Calculated properties

* LaTi2TaO8 (space group I-4m2): DFT-PBE E$_{form}$ -3.0 eV per atom
* PtBrCl (space group Cc), +0.5% biaxial strain parallel to (010): rev-vdW-DF2 volume per atom 25 Å³ per atom